Simulation summary

Q: What does r²SCANh give for Ba3 Hg1 Ir4 K8 O16 in C2?
A: The V/N is 18.3 A^3/atom.

Task: estimate the r²SCAN+rVV10 result for Al1 C1 La3 in Pm-3m.
Answer: V/N 28.1 A^3/atom

Q: What does DFT (r2SCAN) give for a (01-12) slab of Al3 Cu3 Zn2 in R-3m?
A: The E_surf is 1.22 J m⁻².

Task: estimate the DFT (r2SCAN) result for Al2 Ge8 Y11 in I4/mmm.
Answer: G-modulus 45 GPa and Young's modulus E 112 GPa

Q: What does r²SCAN+rVV10, against HSE06's band edges give for Cu on Zn's site in ZnInAsSe in R3m?
A: The ionization energy of the deepest defect level, measured from the nearer band edge is 0.30 eV and the ionisation energy of the Cu acceptor (EA − E_VBM) is 0.30 eV.

Q: What does DFT (r2SCAN) give for Au1 O3 Zn2 in P2/m?
A: The density is 8.23 g/cm^3, the crystal binding energy relative to isolated atoms is 3.36 eV atom⁻¹ and the total density of states (TDOS) at EF is 0.034 per eV per atom.

Task: estimate the hybrid DFT (HSE06) result for Hg1 Li2 S2 Si1 Te2 in C2.
Answer: calculated lowest direct bandgap 2.02 eV and calculated band gap with SOC 1.89 eV

Task: estimate the DFT (r2SCAN) result for a (010) slab of Hf1 Lu7 O48 Sb1 W11 in P1.
Answer: E_surf 0.51 J m⁻²

Task: estimate the DFT (r2SCAN) result for a (311) slab of C15 GdAl2.
Answer: workfunction 3.62 eV

Task: estimate the DFT (r2SCAN) result for Hf5 N10 Sc2 Ti2 in P-1.
Answer: V/N 11.6 A^3/atom

Q: What does r²SCAN+rVV10 give for As1 Sb3 Te2 in P-3m1?
A: The total magnetic moment per atom is 0.00 Bohr magnetons per atom.

Task: estimate the DFT (r2SCAN) result for a (114) slab of Ba2 In2 O5 in I4122 (remark: may be polar).
Answer: E_surf 0.88 J m⁻²

Q: What does DFT (r2SCAN) give for B5 Cu1 Hf3 Hg1 in P-3m1?
A: The total magnetic moment per atom is 0.00 Bohr magnetons per atom.

Task: estimate the DFT (r2SCAN) result for Ca2AlTaO6 in P21/c.
Answer: compression modulus 192 GPa

Task: estimate the r²SCANh result for AgRhO3 in P-1.
Answer: calculated band-gap energy 0.42 eV

Task: estimate the r²SCAN+rVV10 result for Sb1 Se5 W3 in Pm (remark: the magnetic order is undecided).
Answer: total magnetic moment per atom 0.02 Bohr magnetons per atom